First-principles data

GeBi₄STe₆ (P3̄m1)
functional: v2-sregTM
average electron effective mass: 0.27 m₀